First-principles data

[PBE0-D3(BJ)/SMD//B3LYP-D4] H3PO4-aided Si-O hydrolysis step in aqueous etching of Zr silicate (cluster model SiF3-OZr(OH)3), 3 further explicit waters, etchant at 1 mol/L, associative path (remark: this method missed its lab check; the change with temperature is unreliable; the metal has fewer neighbors than in many solids, so may react far more easily than its film; the metal may hold too few waters; forms with a further bridge, which can be much lower, were left out): decadic logarithm of the Eyring–Polanyi rate per bond in s⁻¹ at 80 °C with etchant at 1 mol dm⁻³ = 6.6, decadic logarithm of the Eyring–Polanyi rate per bond in s⁻¹ at 160 °C with etchant at 1 mol dm⁻³ = 7.8
[PBE0-D3(BJ)/SMD//B3LYP-D4] the aqueous cleavage of the Al-P bond of Al(OH)2(H2O)-PH2 (a cluster model of AlP) by HBr, 3 further explicit waters, etchant at 1 mol/L, its parts already together, a path on which the metal first binds the new group (remark: this method missed its lab check; the change with temperature is unreliable; the metal has fewer neighbors than in many solids, so may react far more easily than its film; the metal may hold too few waters; ωB97M-V's barriers on metals are below measured ones): log10 of the Eyring rate constant per bond (s⁻¹) at 80 °C and 1 M preassociated etchant = 7.4
[LC-ωPBE-D3(BJ)/SMD//B3LYP-D4] the aqueous oxidation of the Si-Si bond of Si(SiH3)2F-SiH3 (a cluster model of silicon) by H2SO5, 3 further explicit waters, etchant at 1 mol/L, its parts already together, multistep oxidation (remark: this method missed its lab check; the change with temperature is unreliable): log10 of the Eyring rate constant per bond (s⁻¹) at 80 °C and 1 M preassociated etchant = -6.1, log10 of the Eyring rate constant per bond (s⁻¹) at 130 °C and 1 M preassociated etchant = -5.0
[PBE0-D3(BJ)/SMD//B3LYP-D4] the aqueous cleavage of the Si-O bond of Si(OH)2F-OSi(OH)3 (a cluster model of SiO2) by F⁻, 2 further explicit waters, etchant at 1 mol/L, associative path (remark: this method missed its lab check; the change with temperature is unreliable): decadic logarithm of the Eyring–Polanyi rate per bond in s⁻¹ at 80 °C with etchant at 1 mol dm⁻³ = 3.4
[PBE0-D3(BJ)/SMD//B3LYP-D4] the aqueous oxidation of the Ge-H bond of Ge(SiH3)3-H (a cluster model of SiGe) by H2SO5, 3 further explicit waters, etchant at 1 mol/L, its parts already together, one-step oxidation (remark: this method missed its lab check; the change with temperature is unreliable; B3LYP-D4 and ωB97M-V disagree, so the saddle may be misplaced; ωB97M-V's barriers for Ge and SiGe are far above those from measured etch rates): log10 of the Eyring rate constant per bond (s⁻¹) at 80 °C and 1 M preassociated etchant = -2.2, log10 of the Eyring rate constant per bond (s⁻¹) at 130 °C and 1 M preassociated etchant = -1.3
[r²SCAN-D4/SMD//B3LYP-D4] aqueous-phase Hf–O bond scission in the cluster model Hf(OH)3–OZr(OH)3 of doped or mixed HfO2, etchant OH⁻, 3 further explicit waters, etchant at 1 mol/L, hydrolysis (remark: this method missed its lab check; the change with temperature is unreliable; the metal has fewer neighbors than in many solids, so may react far more easily than its film; the metal may hold too few waters; ωB97M-V's barriers on metals are below measured ones; forms with a further bridge, which can be much lower, were left out): decadic logarithm of the Eyring–Polanyi rate per bond in s⁻¹ at 80 °C with etchant at 1 mol dm⁻³ = 4.7
[ωB97M-V/C-PCM//B3LYP-D4] the aqueous cleavage of the Si-Br bond of Si(SiH3)3-Br (a cluster model of silicon after a halogen's etch) by HF, 4 further explicit waters, etchant at 1 mol/L, associative path (remark: this method missed its lab check; the change with temperature is unreliable; rough, as its top isn't a saddle): decadic logarithm of the Eyring–Polanyi rate per bond in s⁻¹ at 80 °C with etchant at 1 mol dm⁻³ = 6.0
[ωB97M-V/C-PCM//B3LYP-D4] H3O⁺-assisted cleavage of the Zr–N bond in Zr(OH)3-NHZr(OH)3 (a model cluster for the oxidized zirconium nitride surface) by HF in water, 3 further explicit waters, etchant at 1 mol/L, its parts already together, a path on which the metal first binds the new group (remark: this method missed its lab check; the change with temperature is unreliable; the metal has fewer neighbors than in many solids, so may react far more easily than its film; the metal may hold too few waters; ωB97M-V's barriers on metals are below measured ones; forms with a further bridge, which can be much lower, were left out): log10 of the Eyring rate constant per bond (s⁻¹) at 80 °C and 1 M preassociated etchant = 4.4
[PBE0-D3(BJ)/SMD//B3LYP-D4] aqueous oxidation of the Si-Si bond of SiH-Si at a corner of a ten-atom cage cut from silicon and capped with H, as on a (111) face (a cluster model of silicon) by H2SO5, 3 further explicit waters, etchant at 1 mol/L, its parts already together, one-step oxidation (remark: this method missed its lab check; the change with temperature is unreliable): log10 of the Eyring rate constant per bond (s⁻¹) at 80 °C and 1 M preassociated etchant = -7.2, log10 of the Eyring rate constant per bond (s⁻¹) at 130 °C and 1 M preassociated etchant = -5.9
[r²SCAN-D4/SMD//B3LYP-D4] Mo–O bond scission in MoO2(OH)-OMoO2OH, a molecular model of MoO3, via acidic hydrolysis with H3O⁺ in water, 6 further explicit waters, etchant at 1 mol/L, hydrolysis (remark: this method missed its lab check; the change with temperature is unreliable; the metal has fewer neighbors than in many solids, so may react far more easily than its film; the metal may hold too few waters; ωB97M-V's barriers on metals are below measured ones; forms with a further bridge, which can be much lower, were left out): decadic logarithm of the Eyring–Polanyi rate per bond in s⁻¹ at 80 °C with etchant at 1 mol dm⁻³ = 7.1, decadic logarithm of the Eyring–Polanyi rate per bond in s⁻¹ at 160 °C with etchant at 1 mol dm⁻³ = 6.2
[PBE0-D3(BJ)/SMD//B3LYP-D4] H3PO4-mediated Si–N bond breaking with H3O⁺ participation in the Si(OH)3-NHSi(OH)3 cluster model of SiN_x in aqueous media, 3 further explicit waters, etchant at 1 mol/L, its parts already together, associative path (remark: this method missed its lab check; the change with temperature is unreliable; ωB97M-V's Si-N barriers are far below those from measured etch rates): log10 of the Eyring rate constant per bond (s⁻¹) at 80 °C and 1 M preassociated etchant = 4.6, log10 of the Eyring rate constant per bond (s⁻¹) at 160 °C and 1 M preassociated etchant = 3.8
[r²SCAN-D4/SMD//B3LYP-D4] F⁻ attack on a Sn(OH)F2-OSn(OH)3 cluster representing SnO2 with Sn–O bond rupture in aqueous medium, 3 further explicit waters, etchant at 1 mol/L, a path on which the metal first binds the new group (remark: this method missed its lab check; the change with temperature is unreliable; the metal has fewer neighbors than in many solids, so may react far more easily than its film; the metal may hold too few waters; ωB97M-V's barriers on metals are below measured ones; forms with a further bridge, which can be much lower, were left out): decadic logarithm of the Eyring–Polanyi rate per bond in s⁻¹ at 80 °C with etchant at 1 mol dm⁻³ = 2.3
[PBE0-D3(BJ)/SMD//B3LYP-D4] aqueous cleavage of the Si-N bond of Si(SiH3)3-NHSiH3 (a cluster model of silicon-rich nitride) by HF with H3O⁺, 3 further explicit waters, etchant at 1 mol/L, its parts already together, associative path (remark: this method missed its lab check; the change with temperature is unreliable; ωB97M-V's Si-N barriers are far below those from measured etch rates): log10 of the Eyring rate constant per bond (s⁻¹) at 80 °C and 1 M preassociated etchant = 7.8
[LC-ωPBE-D3(BJ)/SMD//B3LYP-D4] aqueous SiH(GeH3)2-GeH3 + NH2O⁻ reaction (Si–Ge cleavage, SiGe cluster model), 3 further explicit waters, etchant at 1 mol/L, associative path (remark: this method missed its lab check; the change with temperature is unreliable; ωB97M-V's barriers for Ge and SiGe are far above those from measured etch rates): decadic logarithm of the Eyring–Polanyi rate per bond in s⁻¹ at 80 °C with etchant at 1 mol dm⁻³ = -0.1
[PBE0-D3(BJ)/SMD//B3LYP-D4] Si-N bond breaking by H2O, with assistance from H3PO4, in the water-solvated SiF3-NHSi(CH3)3 cluster model of SiCN, 3 further explicit waters, etchant at 1 mol/L, associative path (remark: this method missed its lab check; the change with temperature is unreliable; ωB97M-V's Si-N barriers are far below those from measured etch rates): decadic logarithm of the Eyring–Polanyi rate per bond in s⁻¹ at 80 °C with etchant at 1 mol dm⁻³ = 4.6, decadic logarithm of the Eyring–Polanyi rate per bond in s⁻¹ at 160 °C with etchant at 1 mol dm⁻³ = 5.4
[ωB97M-V/C-PCM//B3LYP-D4] the aqueous cleavage of the In-O bond of In(OH)2(H2O)-OSn(OH)3 (a cluster model of an oxide of In, Ga, Zn or Sn, such as IGZO or ITO) by HF with H3O⁺, 3 further explicit waters, etchant at 1 mol/L, its parts already together, a path on which the metal first binds the new group (remark: this method missed its lab check; the change with temperature is unreliable; the metal has fewer neighbors than in many solids, so may react far more easily than its film; the metal may hold too few waters; ωB97M-V's barriers on metals are below measured ones; forms with a further bridge, which can be much lower, were left out): log10 of the Eyring rate constant per bond (s⁻¹) at 80 °C and 1 M preassociated etchant = 6.8
[PBE0-D3(BJ)/SMD//B3LYP-D4] aqueous cleavage of the Ti-N bond of Ti(OH)3-NHTi(OH)3 (a cluster model of the oxidised surface of a nitride of Ti) by two HF, 3 further explicit waters, etchant at 1 mol/L, its parts already together, a path on which the metal first binds the new group (remark: this method missed its lab check; the change with temperature is unreliable; the metal has fewer neighbors than in many solids, so may react far more easily than its film; the metal may hold too few waters; ωB97M-V's barriers on metals are below measured ones; forms with a further bridge, which can be much lower, were left out): log10 of the Eyring rate constant per bond (s⁻¹) at 80 °C and 1 M preassociated etchant = 7.9
[LC-ωPBE-D3(BJ)/SMD//B3LYP-D4] wet-chemical oxidation of the Si-Ge bond of the SiGe model cluster SiH(GeH3)2-GeH3 by AcOOH with HF in water, 3 further explicit waters, etchant at 1 mol/L, its parts already together, one-step oxidation (remark: this method missed its lab check; the change with temperature is unreliable; ωB97M-V's barriers for Ge and SiGe are far above those from measured etch rates): log10 of the Eyring rate constant per bond (s⁻¹) at 80 °C and 1 M preassociated etchant = -9.7
[r²SCAN-D4/SMD//B3LYP-D4] aqueous cleavage of the B-O bond of BF2-OSi(OH)3 (a cluster model of borosilicate glass) by HO2⁻ (keeping its O-O bond), 3 further explicit waters, etchant at 1 mol/L, associative path (remark: this method missed its lab check; the change with temperature is unreliable; rough, as its top isn't a saddle): decadic logarithm of the Eyring–Polanyi rate per bond in s⁻¹ at 80 °C with etchant at 1 mol dm⁻³ = -2.5
[DLPNO-CCSD(T)/CBS//B3LYP-D4 plus ωB97M-V/SMD solvation] aqueous cleavage of the Si-C bond of SiF3-CH=CH2 (a cluster model of a low-k film, as made or after a plasma) by HF, 3 further explicit waters, etchant at 1 mol/L, associative path (remark: this method missed its lab check; the change with temperature is unreliable): decadic logarithm of the Eyring–Polanyi rate per bond in s⁻¹ at 80 °C with etchant at 1 mol dm⁻³ = -6.2
[ωB97M-V/C-PCM//B3LYP-D4] the aqueous oxidation of the Si-Si bond of SiH(OSiH3)2-SiH3 (a cluster model of silicon's native oxide) by peracetic acid with HF, 3 further explicit waters, etchant at 1 mol/L, its parts already together, multistep oxidation (remark: this method missed its lab check; the change with temperature is unreliable): log10 of the Eyring rate constant per bond (s⁻¹) at 80 °C and 1 M preassociated etchant = -3.8
[PBE0-D3(BJ)/SMD//B3LYP-D4] the aqueous oxidation of the Ge-H bond of GeH(SiH3)2-H (a cluster model of SiGe) by ClO⁻, 3 further explicit waters, etchant at 1 mol/L, one-step oxidation (remark: this method missed its lab check; the change with temperature is unreliable; B3LYP-D4 and ωB97M-V disagree, so the saddle may be misplaced; only the oxidant's O transfer was searched, and its Cl transfer may be much faster; ωB97M-V's barriers for Ge and SiGe are far above those from measured etch rates): decadic logarithm of the Eyring–Polanyi rate per bond in s⁻¹ at 80 °C with etchant at 1 mol dm⁻³ = -3.7
[DLPNO-CCSD(T)/CBS//B3LYP-D4 plus ωB97M-V/SMD solvation] reaction SiH2(SiH3)-SiH3 + F⁻ (Si-Si cleavage, aqueous, Si cluster model), no further explicit waters, etchant at 1 mol/L, associative path (remark: this method missed its lab check; the change with temperature is unreliable; rough, as its top isn't a saddle; with so few waters the barrier may be far off): decadic logarithm of the Eyring–Polanyi rate per bond in s⁻¹ at 80 °C with etchant at 1 mol dm⁻³ = 5.4
[LC-ωPBE-D3(BJ)/SMD//B3LYP-D4] In–As bond scission in In(OH)2(H2O)-AsH2, a molecular model of InAs, via acidic hydrolysis with H3O⁺ in water, 4 further explicit waters, etchant at 1 mol/L, hydrolysis (remark: this method missed its lab check; the change with temperature is unreliable; the metal has fewer neighbors than in many solids, so may react far more easily than its film; the metal may hold too few waters; ωB97M-V's barriers on metals are below measured ones): decadic logarithm of the Eyring–Polanyi rate per bond in s⁻¹ at 80 °C with etchant at 1 mol dm⁻³ = 1.8, decadic logarithm of the Eyring–Polanyi rate per bond in s⁻¹ at 160 °C with etchant at 1 mol dm⁻³ = 3.9
[PBE0-D3(BJ)/SMD//B3LYP-D4] the aqueous cleavage of the Sc-O bond of Sc(OH)F(H2O)-OSc(OH)2(H2O) (a cluster model of Sc2O3) by HF with H3O⁺, 3 further explicit waters, etchant at 1 mol/L, its parts already together, a path on which the metal first binds the new group (remark: this method missed its lab check; another path, with a much lower barrier, may be taken instead; the metal has fewer neighbors than in many solids, so may react far more easily than its film; the metal may hold too few waters; ωB97M-V's barriers on metals are below measured ones; forms with a further bridge, which can be much lower, were left out): log10 of the Eyring rate constant per bond (s⁻¹) at 25 °C and 1 M preassociated etchant = 4.9
[PBE0-D3(BJ)/SMD//B3LYP-D4] the aqueous cleavage of the Si-H bond of Si(SiH3)3-H (a cluster model of silicon) by HF2⁻, no further explicit waters, etchant at 1 mol/L, associative path (remark: this method missed its lab check; the change with temperature is unreliable; with so few waters the barrier may be far off): decadic logarithm of the Eyring–Polanyi rate per bond in s⁻¹ at 80 °C with etchant at 1 mol dm⁻³ = 0.1
[PBE0-D3(BJ)/SMD//B3LYP-D4] aqueous cleavage of the Ge-O bond of Ge(GeH3)3-OH (a cluster model of germanium) by F⁻, 3 further explicit waters, etchant at 1 mol/L, associative path (remark: this method missed its lab check; rough, as its top isn't a saddle): decadic logarithm of the Eyring–Polanyi rate per bond in s⁻¹ at 25 °C with etchant at 1 mol dm⁻³ = -1.3
[r²SCAN-D4/SMD//B3LYP-D4] reaction Si(OH)3-SiH(SiH3)2 + F⁻ (Si-Si cleavage, aqueous, Si cluster model), 3 further explicit waters, etchant at 1 mol/L, associative path (remark: this method missed its lab check; the change with temperature is unreliable): decadic logarithm of the Eyring–Polanyi rate per bond in s⁻¹ at 80 °C with etchant at 1 mol dm⁻³ = 5.9
[ωB97M-V/C-PCM//B3LYP-D4] H3PO4-mediated hydrolytic cleavage of the Si–Si bond of the silicon model cluster Si(SiH3)2F-SiH3 in water, 3 further explicit waters, etchant at 1 mol/L, associative path (remark: this method missed its lab check; the change with temperature is unreliable): decadic logarithm of the Eyring–Polanyi rate per bond in s⁻¹ at 80 °C with etchant at 1 mol dm⁻³ = -6.0, decadic logarithm of the Eyring–Polanyi rate per bond in s⁻¹ at 160 °C with etchant at 1 mol dm⁻³ = -4.4
[ωB97M-V/C-PCM//B3LYP-D4] aqueous cleavage of the Hf-O bond of Hf(OH)3-OAl(OH)2(H2O) (a cluster model of doped or mixed HfO2) by F⁻, 3 further explicit waters, etchant at 1 mol/L, a path on which the metal first binds the new group (remark: this method missed its lab check; the change with temperature is unreliable; the metal has fewer neighbors than in many solids, so may react far more easily than its film; the metal may hold too few waters; ωB97M-V's barriers on metals are below measured ones; forms with a further bridge, which can be much lower, were left out): decadic logarithm of the Eyring–Polanyi rate per bond in s⁻¹ at 80 °C with etchant at 1 mol dm⁻³ = 5.0
[LC-ωPBE-D3(BJ)/SMD//B3LYP-D4] oxidation of the Si–Ge bond in Si(GeH3)3-GeH3 (a cluster model of SiGe) by aqueous H2O2 in the presence of F⁻, 3 further explicit waters, etchant at 1 mol/L, its parts already together, multistep oxidation (remark: this method missed its lab check; the change with temperature is unreliable; ωB97M-V's barriers for Ge and SiGe are far above those from measured etch rates): log10 of the Eyring rate constant per bond (s⁻¹) at 80 °C and 1 M preassociated etchant = -10.4
[r²SCAN-D4/SMD//B3LYP-D4] cleavage by F⁻ with NH4⁺ of the Si–N bond of Si(OSiH3)3–NHSiH3, a silicon oxynitride cluster, in aqueous medium, 3 further explicit waters, etchant at 1 mol/L, its parts already together, associative path (remark: this method missed its lab check; the change with temperature is unreliable; ωB97M-V's Si-N barriers are far below those from measured etch rates): log10 of the Eyring rate constant per bond (s⁻¹) at 80 °C and 1 M preassociated etchant = 4.1